{"compound": "amorphous phase of In-Ga-Zn-O with 1:1:2 cation stoichiometry", "system": "Zn atom (bonded to 4 O at 1.91 to 2.08 Å), defect-free quenched configuration #3", "method": "r²SCAN", "remark": "such values missed their lab check; a learned potential made the glass; the sign means little, as η is near 1", "⁶⁷Zn quadrupole coupling C_Q (eQV_zz/h) [MHz]": 17.9, "asymmetry parameter η of the electric field gradient tensor": 0.97}
{"compound": "gaseous SiH3(Me-amd)", "system": "name: (N,N'-dimethylacetamidinato)silane", "method": "binary-encounter-Bethe (BEB) theory on Hartree-Fock orbitals with an ωB97M-V threshold", "remark": "not checked against measurements", "total EI cross section (70 eV) [Å²]": 18.0, "total EI cross section (100 eV) [Å²]": 17.5, "total EI cross section (200 eV) [Å²]": 13.9, "total EI cross section (500 eV) [Å²]": 8.10, "total EI cross section (1000 eV) [Å²]": 4.90}
{"compound": "vitreous SiO₂", "system": "reaction Si-O + HCl → Si-Cl + H-O of one molecule with one Si-O bond, for one 1.63 Å Si–O bond selected for low product energy, attacked Si coordinated by 4 O, leaving O by 2 Si, Si–O–Si angle 143°", "method": "transition-state theory on r2SCAN+rVV10", "remark": "not checked against measurements; a learned potential made the glass; no tunnelling or back reaction", "log10 of the attempt frequency in s⁻¹ at 25 °C, including the zero-point energy factor": 12.1, "log10 rate coefficient (s⁻¹, molecule already at the bond, 400 °C)": 1.4, "log10 of the rate in s⁻¹, normalized per bond, at the equilibrium gas loading for 1 bar and 400 °C": -1.9, "log10 of the attempt frequency in s⁻¹ at 400 °C, including the zero-point energy factor": 11.8, "log10 rate coefficient (s⁻¹, molecule already at the bond, 900 °C)": 5.7, "log10 of the rate in s⁻¹, normalized per bond, at the equilibrium gas loading for 1 bar and 900 °C": 1.2}
{"compound": "diamond (carbon)", "system": "substitutional copper impurity, net charge: -1, unpaired electrons: 2, free-carrier scattering omitted", "method": "r2SCAN + T-matrix and Boltzmann transport", "remark": "this method missed its lab check on dopants that give free carriers; leaves out scattering by the defect's spin or reorientation; rough, as its spin state depends on the k-points", "defect concentration giving Δκ_L/κ_L,0 = −10% at 300 K [per cm³]": 7.9e+17, "defect concentration giving Δκ_L/κ_L,0 = −50% at 300 K [per cm³]": 1.3e+19}
{"compound": "Ge(100)-(2×1), with one OH and one H on each dimer, and every OH on the same side of the row", "system": "band of the Ge-O stretch of O bonded to Ge and Si (mixed with the Si-O stretch of O bonded to Ge and Si; one mode per cell) at the reacting site after the step O-H* + SiMe3(NMe2) → O-SiMe3* + HNMe2, 1.3 nm² cell", "method": "PBEsol", "remark": "the product may have lower forms", "ω_harm [1/cm]": 475}
{"compound": "gaseous Ga(CH3)2Cl", "method": "ωB97X-D3(BJ)", "permanent electric dipole moment (μ) [D]": 2.94}
{"compound": "β-Ga2O3", "space_group": "C2/m", "system": "interstitial O next to interstitial O, charge -1, spin 1/2, about Ci symmetry, nucleus: Ga with 5 O at 1.84 to 1.98 Å, 1.97 Å from the atom with the most spin, mean of 2 alike", "method": "r2SCAN on HSE06 geometries", "remark": "this charge is never the stable one", "net unpaired spin inside the atomic Voronoi polyhedron [electrons]": -0.004}
{"compound": "gas-phase dissociative electron attachment e⁻ + MeCHO → CH3CO + H⁻", "system": "parent molecule: acetaldehyde", "method": "PBE0-D3(BJ)//ωB97X-D3(BJ)", "remark": "not checked against measurements", "thermodynamic threshold energy at 0 K [eV]": 3.07}
{"compound": "ZrO₂ in the tetragonal P42/nmc structure with Mg replacing 3.12% of the cations, charge-balanced by vacancies on 1.56% of the O sites", "system": "epitaxial constraint: polar phase (111), biaxial strain -2%, orientation of lowest energy for this phase, 1 SQS, Zr₃₁MgO₆₃", "method": "r²SCAN", "remark": "the same calculation in r2SCAN+rVV10 missed its lab check", "relative energy with respect to the ferroelectric Pca2_1 film [meV per formula unit]": 0.9}
{"compound": "reaction ring-C6* → chain-C6* on Al/Co-terminated CoAl(110)", "system": "chain-C6: a chain of bare carbon atoms, ring-C6: a ring of bare carbon atoms", "method": "RPBE//rev-vdW-DF2", "reaction barrier measured from the adsorbed reactant [eV]": 0.71}
{"compound": "wurtzite aluminum nitride", "space_group": "P6₃mc", "system": "aluminum-site hafnium", "method": "r²SCAN", "remark": "this charge state isn't settled", "nearest-neighbour distance d_NN of Hf (neighbour: N), charge 0 [angstrom]": 2.03, "Hf off-site displacement, q = 0 [angstrom]": 0.21}
{"compound": "free-standing Janus MoSSe ML (2H) containing O at one Se site", "method": "rev-vdW-DF2", "remark": "not checked against measurements", "formation energy of the neutral defect relative to gas-phase O₂ and solid Se [eV]": -1.88}
{"compound": "wurtzite Zn₀.₆₇Mg₀.₃₃O doped with Hf (4.17% of cation sites), charge-compensated by cation vacancies (4.17% of cation sites)", "system": "0 GPa, Zn₂₈Mg₁₆Hf₂O₄₈ quasirandom supercell, single configuration", "method": "r2SCAN+rVV10", "effective coordination of O atoms": 3.9, "mean bond length at O sites [angstrom]": 1.974}
{"compound": "Si₄₂C₁₀O₆₄ model of amorphous silicon oxycarbide containing 9 at.% carbon and no hydrogen", "system": "one triplet O2 molecule, passing through a ring of 6 Si, 1 C and 5 O at one cell's bottleneck, centered 1.7 Å from the nearest atom of the glass before gas insertion, closest approach O to O 2.31 Å", "method": "PBE0-D3(BJ) on r2SCAN+rVV10 geometries", "remark": "not checked against measurements; the glass is a bond-switching model; the search can miss sites where the gas takes an electron or reacts", "E_a for permeation (highest transition state on the easiest route through the glass vs. the free gas) [eV]": 2.37, "diffusion energy barrier ΔE_diff (top of the easiest pathway through the glass, with the lowest-energy site as zero) [eV]": 2.59}
{"compound": "aqueous-phase oxidation of GaCl₂(H₂O)-SbH₂ (a model cluster for GaSb) with H₂O₂ at the Ga-Sb bond", "system": "1 M etchant, +3 explicit H2O, multi-step oxidation", "method": "ωB97M-V/SMD//B3LYP-D4", "remark": "this method missed its lab check; B3LYP-D4 and ωB97M-V disagree, so the saddle may be misplaced; probably too high, as this functional overestimates saddles with a long O-O bond; the metal has fewer neighbors than in many solids, so may react far more easily than its film; the metal may hold too few waters; ωB97M-V's barriers on metals are below measured ones", "effective activation Gibbs energy at 25 °C (maximum rise above the lowest preceding minimum, reactants included) [kJ/mol]": 111.2, "common logarithm of the transition-state theory (TST) rate per bond per second in 1 molar etchant at 25 °C": -6.7}
{"compound": "the aqueous cleavage of the Si-N bond of Si(NH2)3-N(CH3)SiH3 (a cluster model of SiCN) by HF", "system": "3 further explicit waters, etchant at 1 mol/L, associative path", "method": "LC-ωPBE-D3(BJ)/SMD//B3LYP-D4", "remark": "this method missed its lab check; the change with temperature is unreliable; probably overstates the barrier, as another protonated group would leave first; ωB97M-V's Si-N barriers are far below those from measured etch rates", "common logarithm of the transition-state theory (TST) rate per bond per second in 1 molar etchant at 80 °C": 6.7}
{"compound": "gaseous Mo(NtBu)2Me", "system": "name: bis(tert-butylimido)(methyl)molybdenum", "method": "binary-encounter-Bethe (BEB) theory on Hartree-Fock orbitals with an ωB97M-V threshold", "remark": "not checked against measurements; Hartree-Fock's electronic state may differ from DFT's", "total EI cross section (50 eV) [Å²]": 30.2, "total EI cross section (70 eV) [Å²]": 32.2, "total EI cross section (100 eV) [Å²]": 31.5, "total EI cross section (200 eV) [Å²]": 25.2, "total EI cross section (500 eV) [Å²]": 14.8, "total EI cross section (1000 eV) [Å²]": 8.99}
{"compound": "gas-phase dissociative ionization e⁻ + CoCp(N2) → CoCp + N2⁺ + 2 e⁻", "method": "B2GP-PLYP-D3(BJ)//ωB97X-D3(BJ)", "remark": "not checked against measurements", "thermodynamic threshold energy at 0 K [eV]": 16.76}
{"compound": "w-GaN:Gd with Gd at 41.7% of cation sites", "system": "0 GPa, Ga₂₈Gd₂₀N₄₈ quasirandom supercell, single configuration", "method": "HSE06", "remark": "this method missed its lab check; 4f levels left out", "calculated E_gap (counting any defect levels) [eV]": 2.68}
{"compound": "amorphous In-Ga oxide (In:Ga = 3:1)", "system": "In atom (bonded to 6 O; 3.01 Å from the defect) at an O vacancy holding one H (charge -1; as H on metal; the missing O was bonded to 4 In; nearest metals Ga at 1.6 Å, In at 2.2 Å, In at 2.3 Å, In at 2.6 Å and In at 3.7 Å)", "method": "LAK on r2SCAN geometries", "remark": "such values missed their lab check, which had only other elements; a learned potential made the glass; it may ionize in a larger cell; metals trap two of the electrons, and in HSE06 such forms are almost never as stable as charge +1", "¹¹⁵In quadrupole coupling C_Q (eQV_zz/h) [MHz]": 219}
{"compound": "monoclinic (P21/c) ZrO2 with Ce on 12.5% of the cation sites", "system": "stress-free, one quasi-random Zr28Ce4O64 cell", "method": "r2SCAN+rVV10", "ρ [g/cc]": 5.932, "effective polar optical phonon frequency [1/cm]": 330}
{"compound": "w-Al₀.₇₅Sc₀.₂₅N:Y with Y at 16.7% of cation sites", "system": "film orientation (0001), -3% biaxial strain, single quasi-random Al₂₈Sc₁₂Y₈N₄₈ supercell, mono-domain", "method": "PBEsol", "remark": "the same calculation in r2SCAN+rVV10 missed its lab check", "effective piezoelectric coefficient d33,f of a clamped film along the film normal [pm/V]": 8.07}
{"compound": "layered hexagonal AlN alloyed with Cr (4.17% of the cation sublattice), flat layers imposed", "system": "0 GPa, Al₄₆Cr₂N₄₈ quasirandom supercell, single configuration", "method": "r2SCAN+rVV10", "mean Bader charge on Al atoms [e]": 2.53, "mean Bader charge on Cr atoms [e]": 1.60, "mean Bader charge on N atoms [e]": -2.49}
{"compound": "Ce-alloyed polar Pca2₁ Hf₀.₅Zr₀.₅O₂ with Ce on 9.38% of cation sites", "system": "0 GPa, Zr₁₅Hf₁₄Ce₃O₆₄ quasirandom supercell, single configuration, single domain, 1-axis on the long axis, 3-axis on the polarization vector as defined from cubic fluorite", "method": "LDA", "remark": "not checked against measurements", "piezoelectric coefficient e33 [C m⁻²]": -1.71, "piezoelectric coefficient e31 [C m⁻²]": -1.05, "piezoelectric coefficient e32 [C m⁻²]": -1.41, "piezoelectric coefficient e15 [C m⁻²]": -0.09, "piezoelectric coefficient e24 [C m⁻²]": 0.76}